Relaxed structures from a DFT study of Cl at the coincidence interface of Ru(0001) with Ti(0001)

They can include metastable forms and reference structures, such as a clean host or a free molecule. Learned potentials proposed many of the starting structures, and made any amorphous part.

A periodic cell (ClRu96Ti52), relaxed in r2SCAN with the first 29 atoms held:
149
Lattice="10.8168 0 0 -5.4084 9.3676 0 -5.4084 3.1225 21.8611" pbc="T T T"
Ti -4.581 6.018 18.827
Ti 5.49 3.174 18.908
Ti -2.504 3.744 18.884
Ti 0.239 4.628 18.886
Ti 3.228 5.356 18.884
Ti -1.746 6.794 18.908
Ti 1.175 7.486 18.897
Ti -6.671 8.085 18.908
Ti -3.651 8.953 18.884
Ti -0.779 9.666 18.897
Ti -8.731 10.269 18.897
Ti -5.787 10.888 18.886
Ti -2.787 11.906 18.886
Ru 3.575 4.398 21.034
Ru -4.574 4.484 21.018
Ru -1.848 4.523 21.034
Ru -5.912 6.779 21.018
Ru -3.257 6.791 21.018
Ru -0.455 6.775 21.002
Ru 2.245 6.794 21.012
Ru -4.653 9.132 21.034
Ru -1.913 9.085 21.012
Ru 0.827 9.14 21.046
Ru -7.3 9.213 21.002
Ru -0.58 11.433 21.002
Ru -8.667 11.541 21.012
Ru 0.93 4.431 21.095
Ru -3.303 11.407 21.095
Ru -5.962 11.584 21.095
Ru -0.54 2.107 1.311
Ru 2.168 2.108 1.318
Ru 4.89 2.112 1.334
Ru 7.596 2.118 1.341
Ru 3.529 4.432 1.304
Ru 6.235 4.448 1.303
Ru -1.883 4.473 1.3
Ru 0.81 4.452 1.312
Ru -3.252 6.81 1.298
Ru -0.552 6.812 1.331
Ru 2.161 6.767 1.337
Ru 4.857 6.776 1.307
Ru -4.619 9.131 1.302
Ru 3.507 9.116 1.336
Ru -1.911 9.15 1.338
Ru 0.813 9.136 1.356
Ru 0.798 1.324 3.423
Ru 3.501 1.329 3.435
Ru 8.92 1.325 3.424
Ru -0.553 3.665 3.42
Ru 2.149 3.66 3.42
Ru 4.854 3.666 3.428
Ru 7.569 3.672 3.416
Ru -1.907 6.009 3.41
Ru 0.793 6.001 3.424
Ru 3.501 5.988 3.422
Ru 6.211 6.002 3.415
Ru 2.152 8.337 3.442
Ru 4.857 8.343 3.415
Ru -3.263 8.352 3.42
Ru -0.561 8.354 3.444
Ru 6.213 1.331 3.451
Ru -3.257 6.783 5.539
Ru 4.839 6.768 5.533
Ru -4.608 9.134 5.543
Ru -0.563 2.101 5.574
Ru 2.128 2.091 5.578
Ru 4.835 2.094 5.586
Ru 7.551 2.104 5.578
Ru -1.914 4.44 5.561
Ru 0.784 4.442 5.567
Ru 3.472 4.434 5.574
Ru 6.188 4.429 5.55
Ru -0.555 6.785 5.568
Ru 2.135 6.787 5.57
Ru -1.91 9.118 5.576
Ru 0.793 9.127 5.576
Ru 3.48 9.146 5.551
Ru -3.296 3.675 7.646
Ru -4.641 5.975 7.596
Ru 3.485 5.979 7.648
Ru -5.973 8.343 7.568
Ru -1.95 1.33 7.687
Ru 0.76 1.286 7.7
Ru 3.456 1.295 7.692
Ru 6.168 1.321 7.705
Ru 2.096 3.632 7.671
Ru 4.791 3.647 7.686
Ru -0.585 3.673 7.681
Ru -1.903 5.991 7.654
Ru 0.792 6.014 7.682
Ru -3.269 8.316 7.653
Ru -0.556 8.333 7.706
Ru 2.138 8.373 7.668
Ru -3.274 6.645 9.736
Cl 4.513 7.478 9.674
Ru 4.733 2.08 9.842
Ru -0.58 2.161 9.81
Ru 7.434 2.216 9.819
Ru 3.35 4.361 9.849
Ru 0.74 4.454 9.806
Ru 6.047 4.458 9.803
Ru -1.92 9.053 9.829
Ru 0.783 9.152 9.849
Ru 2.063 2.026 9.904
Ru -1.952 4.403 9.856
Ru -0.564 6.731 9.884
Ru 2.131 6.86 9.895
Ru -4.546 9.053 9.877
Ru 3.358 9.387 10.118
Ti 4.594 5.975 11.365
Ti -2.844 7.37 11.852
Ti -5.306 9.904 11.887
Ti 0.667 10.823 11.932
Ti -1.996 2.285 12.009
Ti 1.074 3.109 12.023
Ti 3.963 3.459 12.04
Ti -3.862 4.467 12.026
Ti -1.023 5.109 12.043
Ti 1.747 5.79 12.01
Ti -0.144 8.042 11.978
Ti -2.317 10.214 12.013
Ti 2.713 8.593 12.202
Ru -5.1 7.646 12.804
Ti 3.523 5.436 14.151
Ti 2.565 2.468 14.344
Ti 5.58 3.122 14.271
Ti -2.361 3.889 14.345
Ti -1.542 6.818 14.285
Ti -0.703 9.689 14.257
Ti 2.166 10.404 14.334
Ti -5.712 11.161 14.331
Ti 0.56 4.624 14.359
Ti -4.445 6.001 14.429
Ti 1.306 7.492 14.38
Ti -3.669 8.929 14.384
Ti -6.605 8.261 14.574
Ti 3.862 3.704 16.539
Ti 0.864 2.927 16.647
Ti -4.056 4.277 16.602
Ti -1.221 5.145 16.581
Ti 1.784 5.778 16.583
Ti -6.219 6.463 16.61
Ti -3.253 7.277 16.59
Ti -0.405 7.971 16.621
Ti -5.32 9.422 16.634
Ti -2.417 10.158 16.613
Ti 0.455 10.851 16.62
Ti -7.401 11.539 16.614
Ti 2.475 8.708 16.672

A periodic cell (Ru96Ti52), relaxed in r2SCAN with the first 29 atoms held:
148
Lattice="10.8168 0 0 -5.4084 9.3676 0 -5.4084 3.1225 21.8611" pbc="T T T"
Ti -4.581 6.018 18.827
Ti 5.49 3.174 18.908
Ti -2.504 3.744 18.884
Ti 0.239 4.628 18.886
Ti 3.228 5.356 18.884
Ti -1.746 6.794 18.908
Ti 1.175 7.486 18.897
Ti -6.671 8.085 18.908
Ti -3.651 8.953 18.884
Ti -0.779 9.666 18.897
Ti -8.731 10.269 18.897
Ti -5.787 10.888 18.886
Ti -2.787 11.906 18.886
Ru 3.575 4.398 21.034
Ru -4.574 4.484 21.018
Ru -1.848 4.523 21.034
Ru -5.912 6.779 21.018
Ru -3.257 6.791 21.018
Ru -0.455 6.775 21.002
Ru 2.245 6.794 21.012
Ru -4.653 9.132 21.034
Ru -1.913 9.085 21.012
Ru 0.827 9.14 21.046
Ru -7.3 9.213 21.002
Ru -0.58 11.433 21.002
Ru -8.667 11.541 21.012
Ru 0.93 4.431 21.095
Ru -3.303 11.407 21.095
Ru -5.962 11.584 21.095
Ru -0.526 2.105 1.319
Ru 2.181 2.107 1.321
Ru 4.903 2.11 1.341
Ru 7.61 2.117 1.347
Ru 3.544 4.432 1.309
Ru 6.252 4.449 1.306
Ru -1.871 4.471 1.31
Ru 0.823 4.453 1.319
Ru -3.239 6.809 1.309
Ru -0.54 6.81 1.341
Ru 2.173 6.768 1.345
Ru 4.872 6.778 1.317
Ru -4.606 9.13 1.312
Ru -1.9 9.148 1.349
Ru 3.522 9.113 1.34
Ru 0.826 9.135 1.363
Ru 0.824 1.321 3.431
Ru 3.524 1.329 3.44
Ru 8.946 1.322 3.435
Ru -0.528 3.664 3.431
Ru 2.174 3.662 3.426
Ru 4.883 3.669 3.431
Ru 7.593 3.672 3.431
Ru -1.886 6.009 3.424
Ru 0.817 6.001 3.433
Ru 3.529 5.997 3.433
Ru 6.231 6.007 3.437
Ru 4.881 8.341 3.432
Ru -3.246 8.351 3.444
Ru 6.239 1.331 3.456
Ru 2.18 8.338 3.459
Ru -0.539 8.351 3.456
Ru -0.525 2.097 5.584
Ru 2.172 2.094 5.587
Ru 4.868 2.091 5.59
Ru 7.582 2.093 5.588
Ru -1.878 4.436 5.578
Ru 0.821 4.441 5.585
Ru 3.515 4.439 5.57
Ru 6.224 4.438 5.566
Ru -3.227 6.782 5.572
Ru -0.522 6.781 5.589
Ru 2.175 6.789 5.589
Ru 4.879 6.787 5.59
Ru -4.582 9.123 5.589
Ru -1.881 9.12 5.6
Ru 0.824 9.124 5.59
Ru 3.531 9.13 5.589
Ru -1.893 1.335 7.693
Ru 0.822 1.305 7.698
Ru 3.512 1.294 7.708
Ru 6.216 1.321 7.705
Ru 2.162 3.648 7.682
Ru -3.249 3.655 7.662
Ru -0.534 3.656 7.697
Ru 4.844 3.652 7.662
Ru -4.597 6.012 7.697
Ru -1.866 5.987 7.672
Ru 0.835 6.003 7.695
Ru 3.549 6.016 7.687
Ru -5.931 8.326 7.718
Ru -3.235 8.31 7.708
Ru -0.525 8.329 7.712
Ru 2.188 8.357 7.71
Ru 6.15 4.399 9.748
Ru -1.918 4.367 9.839
Ru 3.438 4.467 9.794
Ru -3.187 6.669 9.843
Ru 2.197 6.829 9.832
Ru 0.831 9.133 9.831
Ru 3.567 9.204 9.848
Ru -0.499 2.099 9.855
Ru 2.143 2.118 9.88
Ru 4.806 2.103 9.854
Ru 7.513 2.125 9.885
Ru 0.811 4.423 9.86
Ru -0.49 6.738 9.879
Ru -1.862 9.04 9.887
Ru -4.503 9.112 9.883
Ti 4.934 6.843 10.083
Ti -3.99 4.476 11.947
Ti 2.507 8.652 11.92
Ti -1.978 2.198 11.964
Ti 3.943 3.707 11.957
Ti -1.226 5.245 11.975
Ti 1.691 5.79 11.979
Ti -3.302 7.508 12.01
Ti -0.357 8.058 11.991
Ti -5.438 9.435 12.027
Ti -2.416 10.276 11.959
Ti 0.53 10.881 11.978
Ti 0.873 2.995 12.051
Ru 4.327 6.376 12.657
Ti -4.544 6.083 14.249
Ti 2.551 2.47 14.304
Ti 5.441 3.211 14.259
Ti -2.464 3.88 14.277
Ti 0.375 4.653 14.316
Ti -1.642 6.797 14.284
Ti 1.314 7.498 14.261
Ti -6.62 8.239 14.31
Ti -3.672 9.032 14.316
Ti -0.801 9.684 14.27
Ti 2.123 10.373 14.266
Ti -5.791 11.117 14.325
Ti 3.239 5.244 14.415
Ti 0.863 2.935 16.613
Ti 3.813 3.605 16.604
Ti -4.134 4.351 16.552
Ti -1.296 5.103 16.578
Ti 1.61 5.803 16.626
Ti -6.24 6.51 16.603
Ti -3.331 7.269 16.555
Ti -0.412 7.968 16.596
Ti 2.505 8.668 16.606
Ti -5.406 9.368 16.586
Ti -2.486 10.142 16.608
Ti 0.44 10.859 16.597
Ti -7.465 11.564 16.59

A periodic cell (ClRu95Ti52), relaxed in r2SCAN with the first 29 atoms held:
148
Lattice="10.8168 0 0 -5.4084 9.3676 0 -5.4084 3.1225 21.8611" pbc="T T T"
Ti -4.581 6.018 18.827
Ti 5.49 3.174 18.908
Ti -2.504 3.744 18.884
Ti 0.239 4.628 18.886
Ti 3.228 5.356 18.884
Ti -1.746 6.794 18.908
Ti 1.175 7.486 18.897
Ti -6.671 8.085 18.908
Ti -3.651 8.953 18.884
Ti -0.779 9.666 18.897
Ti -8.731 10.269 18.897
Ti -5.787 10.888 18.886
Ti -2.787 11.906 18.886
Ru 3.575 4.398 21.034
Ru -4.574 4.484 21.018
Ru -1.848 4.523 21.034
Ru -5.912 6.779 21.018
Ru -3.257 6.791 21.018
Ru -0.455 6.775 21.002
Ru 2.245 6.794 21.012
Ru -4.653 9.132 21.034
Ru -1.913 9.085 21.012
Ru 0.827 9.14 21.046
Ru -7.3 9.213 21.002
Ru -0.58 11.433 21.002
Ru -8.667 11.541 21.012
Ru 0.93 4.431 21.095
Ru -3.303 11.407 21.095
Ru -5.962 11.584 21.095
Ru -0.514 2.109 1.318
Ru 2.193 2.114 1.32
Ru 4.917 2.117 1.338
Ru 7.623 2.12 1.348
Ru 3.559 4.438 1.316
Ru -1.857 4.475 1.31
Ru 0.839 4.458 1.322
Ru 6.264 4.455 1.315
Ru -3.225 6.813 1.309
Ru -0.525 6.814 1.342
Ru 2.191 6.772 1.349
Ru 4.885 6.782 1.314
Ru -4.592 9.136 1.31
Ru 3.535 9.117 1.343
Ru 0.839 9.139 1.364
Ru -1.884 9.155 1.35
Ru 0.849 1.329 3.429
Ru 3.55 1.339 3.44
Ru 8.97 1.327 3.435
Ru -0.499 3.672 3.427
Ru 2.204 3.674 3.432
Ru 4.91 3.674 3.434
Ru 7.622 3.677 3.429
Ru -1.858 6.017 3.431
Ru 0.843 6.012 3.445
Ru 3.554 6.004 3.442
Ru 6.26 6.017 3.437
Ru -3.217 8.362 3.435
Ru 4.905 8.352 3.427
Ru 6.261 1.337 3.456
Ru 2.201 8.347 3.461
Ru -0.514 8.359 3.461
Ru -0.492 2.107 5.58
Ru 2.208 2.113 5.587
Ru 4.904 2.105 5.592
Ru 7.613 2.099 5.586
Ru -1.834 4.447 5.568
Ru 6.272 4.447 5.563
Ru 0.863 4.451 5.584
Ru 3.555 4.457 5.59
Ru -3.188 6.797 5.57
Ru -0.484 6.786 5.6
Ru 2.215 6.796 5.599
Ru 4.909 6.806 5.573
Ru -4.55 9.141 5.586
Ru -1.847 9.141 5.601
Ru 0.859 9.14 5.596
Ru 3.563 9.141 5.59
Ru -3.178 3.658 7.639
Ru -1.849 1.338 7.694
Ru 0.867 1.326 7.704
Ru 3.562 1.324 7.712
Ru 6.251 1.341 7.73
Ru 4.91 3.65 7.685
Ru -0.476 3.661 7.677
Ru 2.221 3.678 7.698
Ru -4.517 6.03 7.652
Ru -1.828 5.983 7.691
Ru 0.893 6.012 7.709
Ru 3.575 6.04 7.696
Ru -3.192 8.33 7.683
Ru -0.484 8.343 7.71
Ru -5.899 8.369 7.694
Ru 2.218 8.364 7.725
Cl 5.748 4.743 9.616
Ru -1.82 4.36 9.82
Ru -0.437 6.736 9.843
Ru 0.848 9.145 9.841
Ru -4.476 9.156 9.849
Ru 4.825 2.05 9.95
Ru -0.472 2.102 9.851
Ru 2.189 2.137 9.86
Ru 7.577 2.109 9.879
Ru 0.836 4.418 9.856
Ru -3.07 6.756 9.859
Ru 2.259 6.854 9.906
Ru -1.841 9.072 9.864
Ru 3.574 9.206 9.859
Ru 3.454 4.509 9.985
Ru 4.995 6.932 9.966
Ti -4.11 4.303 11.688
Ti -2.095 2.171 11.999
Ti 0.723 2.878 12.045
Ti -1.378 5.214 11.986
Ti 1.455 5.754 11.987
Ti -3.494 7.381 12.025
Ti -0.526 8.019 11.985
Ti 2.352 8.65 11.998
Ti -5.605 9.317 11.998
Ti -2.568 10.181 11.998
Ti 0.427 10.798 12.033
Ti 3.631 3.534 12.086
Ti 4.236 6.459 12.111
Ti 5.375 3.204 14.238
Ti -2.629 3.874 14.212
Ti -4.649 5.964 14.219
Ti 0.291 4.564 14.312
Ti -1.726 6.784 14.303
Ti 1.165 7.467 14.264
Ti -6.733 8.208 14.317
Ti -3.836 8.955 14.312
Ti -0.923 9.65 14.29
Ti 2.019 10.33 14.319
Ti -5.893 11.061 14.331
Ti 2.405 2.42 14.353
Ti 3.16 5.29 14.362
Ti -4.181 4.337 16.546
Ti -3.398 7.244 16.549
Ti 0.798 2.913 16.638
Ti 3.769 3.622 16.583
Ti -1.339 5.077 16.569
Ti 1.58 5.779 16.609
Ti -6.278 6.482 16.56
Ti -0.457 7.959 16.61
Ti 2.453 8.641 16.615
Ti -5.465 9.357 16.595
Ti -2.547 10.106 16.613
Ti 0.371 10.855 16.603
Ti -7.514 11.569 16.589

A periodic cell (ClRu95Ti52), relaxed in r2SCAN with the first 29 atoms held:
148
Lattice="10.8168 0 0 -5.4084 9.3676 0 -5.4084 3.1225 21.8611" pbc="T T T"
Ti -4.581 6.018 18.827
Ti 5.49 3.174 18.908
Ti -2.504 3.744 18.884
Ti 0.239 4.628 18.886
Ti 3.228 5.356 18.884
Ti -1.746 6.794 18.908
Ti 1.175 7.486 18.897
Ti -6.671 8.085 18.908
Ti -3.651 8.953 18.884
Ti -0.779 9.666 18.897
Ti -8.731 10.269 18.897
Ti -5.787 10.888 18.886
Ti -2.787 11.906 18.886
Ru 3.575 4.398 21.034
Ru -4.574 4.484 21.018
Ru -1.848 4.523 21.034
Ru -5.912 6.779 21.018
Ru -3.257 6.791 21.018
Ru -0.455 6.775 21.002
Ru 2.245 6.794 21.012
Ru -4.653 9.132 21.034
Ru -1.913 9.085 21.012
Ru 0.827 9.14 21.046
Ru -7.3 9.213 21.002
Ru -0.58 11.433 21.002
Ru -8.667 11.541 21.012
Ru 0.93 4.431 21.095
Ru -3.303 11.407 21.095
Ru -5.962 11.584 21.095
Ru -0.523 2.115 1.318
Ru 2.185 2.118 1.321
Ru 4.908 2.119 1.335
Ru 3.55 4.441 1.311
Ru -1.865 4.48 1.306
Ru 0.828 4.46 1.321
Ru 6.256 4.458 1.306
Ru -3.235 6.818 1.305
Ru -0.533 6.817 1.339
Ru 2.18 6.776 1.347
Ru 4.877 6.785 1.309
Ru -4.601 9.14 1.308
Ru 3.526 9.123 1.336
Ru -1.894 9.158 1.343
Ru 7.614 2.125 1.355
Ru 0.829 9.143 1.362
Ru 0.835 1.339 3.431
Ru 3.533 1.346 3.432
Ru 6.247 1.344 3.448
Ru 8.958 1.336 3.436
Ru -0.518 3.679 3.438
Ru 2.185 3.679 3.433
Ru 4.891 3.683 3.433
Ru 7.606 3.688 3.426
Ru -1.874 6.024 3.424
Ru 0.827 6.015 3.438
Ru 3.539 6.01 3.435
Ru 6.242 6.023 3.43
Ru -3.234 8.367 3.428
Ru -0.529 8.363 3.449
Ru 4.89 8.358 3.425
Ru 2.189 8.355 3.458
Ru -0.513 2.12 5.584
Ru 2.19 2.118 5.588
Ru 4.883 2.116 5.583
Ru 7.6 2.116 5.594
Ru -1.864 4.453 5.577
Ru 0.835 4.464 5.59
Ru 3.538 4.46 5.585
Ru 6.239 4.456 5.559
Ru -3.211 6.804 5.567
Ru -0.502 6.802 5.586
Ru 2.188 6.817 5.595
Ru 4.892 6.814 5.568
Ru -1.861 9.144 5.591
Ru 0.836 9.146 5.585
Ru -4.564 9.152 5.579
Ru 3.539 9.155 5.59
Ru -3.236 3.676 7.647
Ru 0.846 1.334 7.693
Ru 3.534 1.325 7.706
Ru -1.872 1.372 7.697
Ru 6.234 1.352 7.664
Ru -0.526 3.67 7.712
Ru 2.187 3.689 7.691
Ru 4.892 3.668 7.693
Ru -4.566 6.023 7.653
Ru -1.85 6.016 7.659
Ru 0.859 6.03 7.704
Ru 3.547 6.045 7.673
Ru -3.206 8.349 7.682
Ru -5.909 8.391 7.663
Ru -0.495 8.35 7.714
Ru 2.202 8.398 7.728
Ru 2.181 2.149 9.838
Ru -1.897 4.414 9.817
Ru 3.484 4.528 9.835
Ru 6.108 4.565 9.823
Ru -3.185 6.694 9.793
Ru 4.968 6.883 9.774
Ru -0.448 2.121 9.885
Ru 4.737 2.142 9.884
Ru 0.824 4.434 9.857
Ru -0.5 6.726 9.856
Ru 2.238 6.859 9.877
Ru -1.867 9.082 9.875
Ru 0.836 9.144 9.892
Ru -4.505 9.168 9.864
Ru 3.617 9.153 9.866
Cl 7.057 1.933 10.433
Ti -1.952 2.16 11.936
Ti 3.814 3.551 12.001
Ti -4.032 4.441 12.041
Ti -1.257 5.125 11.985
Ti 1.548 5.743 11.975
Ti 4.428 6.371 11.991
Ti -3.442 7.392 12.017
Ti -0.477 7.994 11.993
Ti 2.417 8.554 12.02
Ti -5.554 9.352 12.028
Ti -2.508 10.163 12.003
Ti 0.84 2.881 12.074
Ti 0.349 10.722 12.27
Ti 2.541 2.416 14.322
Ti 5.381 3.202 14.32
Ti -2.485 3.773 14.278
Ti 0.37 4.573 14.327
Ti 3.25 5.275 14.292
Ti -4.609 6.032 14.272
Ti -1.715 6.693 14.269
Ti 1.19 7.458 14.28
Ti -6.68 8.119 14.294
Ti -3.771 8.953 14.319
Ti 2.166 10.313 14.298
Ti -5.829 11.041 14.328
Ti -0.929 9.538 14.36
Ti 0.833 2.889 16.63
Ti 3.774 3.633 16.595
Ti -4.127 4.328 16.567
Ti -1.31 5.077 16.579
Ti 1.646 5.767 16.602
Ti -6.275 6.463 16.568
Ti -3.337 7.257 16.565
Ti -0.446 7.902 16.622
Ti 2.481 8.636 16.617
Ti -5.449 9.319 16.585
Ti -2.537 10.125 16.626
Ti 0.422 10.827 16.593
Ti -7.48 11.544 16.61

A periodic cell (ClRu95Ti52), relaxed in r2SCAN with the first 29 atoms held:
148
Lattice="10.8168 0 0 -5.4084 9.3676 0 -5.4084 3.1225 21.8611" pbc="T T T"
Ti -4.581 6.018 18.827
Ti 5.49 3.174 18.908
Ti -2.504 3.744 18.884
Ti 0.239 4.628 18.886
Ti 3.228 5.356 18.884
Ti -1.746 6.794 18.908
Ti 1.175 7.486 18.897
Ti -6.671 8.085 18.908
Ti -3.651 8.953 18.884
Ti -0.779 9.666 18.897
Ti -8.731 10.269 18.897
Ti -5.787 10.888 18.886
Ti -2.787 11.906 18.886
Ru 3.575 4.398 21.034
Ru -4.574 4.484 21.018
Ru -1.848 4.523 21.034
Ru -5.912 6.779 21.018
Ru -3.257 6.791 21.018
Ru -0.455 6.775 21.002
Ru 2.245 6.794 21.012
Ru -4.653 9.132 21.034
Ru -1.913 9.085 21.012
Ru 0.827 9.14 21.046
Ru -7.3 9.213 21.002
Ru -0.58 11.433 21.002
Ru -8.667 11.541 21.012
Ru 0.93 4.431 21.095
Ru -3.303 11.407 21.095
Ru -5.962 11.584 21.095
Ru -0.527 2.115 1.318
Ru 2.179 2.117 1.321
Ru 4.904 2.12 1.34
Ru 7.61 2.127 1.346
Ru 3.544 4.442 1.31
Ru -1.871 4.482 1.306
Ru 0.825 4.46 1.32
Ru 6.251 4.458 1.309
Ru -3.239 6.819 1.305
Ru -0.538 6.819 1.338
Ru 2.176 6.776 1.345
Ru 4.872 6.787 1.306
Ru -4.606 9.14 1.308
Ru 3.522 9.125 1.349
Ru -1.899 9.16 1.347
Ru 0.826 9.145 1.359
Ru 0.824 1.34 3.44
Ru 3.526 1.349 3.439
Ru 8.946 1.339 3.432
Ru -0.526 3.683 3.427
Ru 2.177 3.68 3.432
Ru 4.885 3.686 3.427
Ru 7.592 3.69 3.426
Ru -1.886 6.024 3.423
Ru 0.82 6.014 3.435
Ru 3.531 6.011 3.437
Ru 6.232 6.021 3.433
Ru -3.243 8.369 3.429
Ru -0.538 8.368 3.448
Ru 2.178 8.353 3.449
Ru 4.882 8.359 3.426
Ru 6.238 1.347 3.459
Ru -0.528 2.124 5.584
Ru 2.172 2.122 5.594
Ru 4.877 2.115 5.591
Ru 7.582 2.123 5.591
Ru -1.881 4.455 5.577
Ru 0.825 4.462 5.584
Ru 3.521 4.469 5.588
Ru 6.226 4.458 5.571
Ru -3.225 6.804 5.562
Ru -0.517 6.802 5.584
Ru 2.177 6.808 5.589
Ru 4.875 6.819 5.569
Ru -1.875 9.148 5.587
Ru -4.58 9.153 5.577
Ru 0.824 9.15 5.58
Ru 3.525 9.153 5.593
Ru -1.892 1.349 7.663
Ru 0.816 1.328 7.717
Ru 3.527 1.327 7.705
Ru 6.221 1.336 7.723
Ru -3.262 3.684 7.683
Ru -0.528 3.689 7.694
Ru 2.183 3.697 7.696
Ru 4.857 3.683 7.677
Ru -4.587 6.033 7.652
Ru -1.863 6.011 7.665
Ru 0.836 6.029 7.694
Ru 3.534 6.067 7.7
Ru -5.942 8.402 7.665
Ru -3.215 8.355 7.671
Ru -0.525 8.35 7.691
Ru 2.192 8.38 7.691
Ru -1.915 4.419 9.842
Ru 0.819 4.454 9.839
Ru 6.115 4.531 9.793
Ru -3.204 6.728 9.767
Ru 4.956 6.906 9.797
Ru 0.769 9.148 9.826
Ru 4.828 2.138 9.873
Ru -0.425 2.218 9.862
Ru 2.17 2.162 9.852
Ru 7.465 2.211 9.899
Ru 3.485 4.54 9.862
Ru -0.496 6.759 9.867
Ru 2.196 6.85 9.889
Ru -1.85 9.081 9.864
Ru -4.409 9.159 9.871
Cl -7.263 9.811 10.476
Ti 3.863 3.526 12.007
Ti -3.982 4.264 12.01
Ti -1.231 5.145 12.007
Ti 1.586 5.702 11.986
Ti 4.482 6.32 11.988
Ti -3.36 7.361 12.014
Ti -0.409 7.991 12.007
Ti 2.417 8.458 11.994
Ti -5.434 9.322 12.024
Ti -2.482 10.173 11.998
Ti 0.489 10.777 12.007
Ti -1.99 2.231 12.128
Ti 0.875 2.87 12.081
Ti 2.541 2.425 14.337
Ti 5.45 3.126 14.284
Ti 0.379 4.539 14.326
Ti 3.288 5.256 14.305
Ti -4.583 5.995 14.265
Ti -1.667 6.725 14.286
Ti 1.24 7.406 14.299
Ti -6.646 8.141 14.262
Ti -3.719 8.927 14.316
Ti -0.827 9.612 14.288
Ti 2.098 10.276 14.271
Ti -5.767 11.012 14.342
Ti -2.473 3.855 14.35
Ti 0.837 2.886 16.639
Ti 3.805 3.619 16.586
Ti -4.142 4.327 16.577
Ti -1.271 5.093 16.595
Ti 1.654 5.741 16.605
Ti -6.267 6.473 16.56
Ti -3.331 7.228 16.565
Ti -0.432 7.936 16.613
Ti 2.507 8.637 16.608
Ti -5.424 9.306 16.583
Ti -2.499 10.11 16.61
Ti 0.435 10.819 16.608
Ti -7.471 11.518 16.609

A slab (ClRu96Ti52, net moment 13.2 μB), relaxed in r2SCAN with the first 29 atoms held:
149
Lattice="10.8168 0 0 -5.4084 9.3676 0 0 0 32.56" pbc="T T F"
Ti 4.628 0.299 13.322
Ti 7.493 0.902 13.322
Ti -0.381 1.521 13.312
Ti 2.62 2.539 13.312
Ti 5.489 3.175 13.334
Ti 8.312 3.745 13.309
Ti 0.238 4.629 13.312
Ti 3.227 5.357 13.309
Ti 6.235 6.019 13.253
Ti -1.747 6.795 13.334
Ti 1.174 7.487 13.322
Ti 4.145 8.086 13.334
Ti -3.652 8.955 13.309
Ru 4.827 2.066 15.428
Ru 7.557 2.175 15.438
Ru 6.242 4.485 15.444
Ru -3.258 6.792 15.444
Ru -0.456 6.776 15.428
Ru 2.244 6.795 15.438
Ru 4.903 6.78 15.444
Ru -1.915 9.086 15.438
Ru 3.516 9.214 15.428
Ru 2.104 2.04 15.521
Ru -0.555 2.217 15.521
Ru 0.929 4.432 15.521
Ru 3.573 4.399 15.46
Ru -1.849 4.524 15.46
Ru -4.655 9.133 15.46
Ru 0.826 9.141 15.472
Cl 5.82 7.7 4.668
Ti -0.009 0.058 6.428
Ti 4.534 6.472 6.429
Ti -3.292 7.202 6.428
Ti 5.827 1.45 6.513
Ti 8.768 2.149 6.528
Ti 0.815 2.881 6.526
Ti 3.732 3.646 6.512
Ti -1.255 5.071 6.515
Ti 1.665 5.768 6.531
Ti -0.449 7.929 6.526
Ti 2.969 0.795 6.588
Ti 6.665 4.262 6.568
Ti 2.418 8.681 6.584
Ti 6.226 6.041 8.619
Ti 4.185 8.182 8.624
Ti -3.761 8.882 8.624
Ti 4.631 0.23 8.705
Ti 7.478 1.037 8.705
Ti -0.395 1.657 8.696
Ti 2.472 2.479 8.706
Ti 5.345 3.098 8.684
Ti 8.357 3.842 8.684
Ti 0.399 4.564 8.684
Ti 3.349 5.327 8.677
Ti -1.704 6.742 8.677
Ti 1.211 7.423 8.702
Ti 2.896 0.751 11.034
Ti 3.789 3.639 11.034
Ti 6.677 4.324 11.002
Ti -1.29 5.1 11.028
Ti 1.648 5.751 11.049
Ti 4.551 6.489 11.002
Ti -3.344 7.251 11.001
Ti 2.501 8.643 11.045
Ti 5.395 9.322 11.01
Ti 5.828 1.468 11.065
Ti 8.759 2.172 11.055
Ti 0.817 2.897 11.075
Ti -0.44 7.937 11.063
Ru 2.172 0.527 17.63
Ru 4.87 0.539 17.596
Ru 7.576 0.572 17.596
Ru 10.275 0.572 17.625
Ru 0.825 2.896 17.648
Ru 3.521 2.876 17.624
Ru 6.209 2.894 17.598
Ru 8.915 2.914 17.63
Ru -0.505 5.242 17.624
Ru 2.203 5.249 17.63
Ru 4.882 5.237 17.608
Ru 7.587 5.24 17.608
Ru -1.865 7.561 17.598
Ru 0.843 7.58 17.596
Ru 3.538 7.603 17.598
Ru 6.231 7.582 17.608
Ru -0.539 2.12 19.728
Ru 2.179 2.103 19.728
Ru 4.882 2.107 19.71
Ru 7.574 2.121 19.714
Ru -1.88 4.468 19.72
Ru 0.834 4.465 19.727
Ru 3.538 4.452 19.719
Ru 6.234 4.457 19.715
Ru -3.231 6.8 19.716
Ru -0.52 6.804 19.71
Ru 2.186 6.807 19.714
Ru 4.88 6.8 19.715
Ru -4.593 9.136 19.72
Ru -1.878 9.129 19.714
Ru 0.825 9.141 19.712
Ru 3.521 9.145 19.71
Ru 2.174 0.552 21.87
Ru 4.878 0.553 21.863
Ru 7.582 0.558 21.863
Ru 10.287 0.556 21.87
Ru 0.823 2.897 21.864
Ru 3.527 2.896 21.87
Ru 6.228 2.899 21.87
Ru 8.934 2.899 21.87
Ru -0.528 5.239 21.87
Ru 2.178 5.24 21.87
Ru 4.88 5.24 21.87
Ru 7.582 5.239 21.87
Ru -1.881 7.578 21.87
Ru 0.826 7.582 21.863
Ru 3.53 7.583 21.87
Ru 6.233 7.58 21.871
Ru -0.53 2.116 24.012
Ru 2.175 2.115 24.012
Ru 4.88 2.114 24.008
Ru 7.582 2.116 24.009
Ru -1.88 4.459 24.013
Ru 0.823 4.458 24.012
Ru 3.528 4.456 24.013
Ru 6.232 4.458 24.013
Ru -3.233 6.8 24.013
Ru -0.528 6.801 24.008
Ru 2.175 6.8 24.009
Ru 4.879 6.799 24.013
Ru -4.587 9.141 24.013
Ru -1.881 9.141 24.009
Ru 0.823 9.142 24.009
Ru 3.525 9.142 24.008
Ru 2.174 0.555 26.055
Ru 4.882 0.555 26.055
Ru 7.583 0.554 26.055
Ru 10.287 0.555 26.056
Ru 0.824 2.897 26.053
Ru 3.528 2.896 26.056
Ru 6.234 2.895 26.056
Ru 8.937 2.898 26.055
Ru -0.527 5.24 26.056
Ru 2.176 5.238 26.055
Ru 4.881 5.238 26.056
Ru 7.585 5.24 26.056
Ru -1.88 7.583 26.056
Ru 0.823 7.583 26.054
Ru 3.526 7.58 26.056
Ru 6.23 7.581 26.056
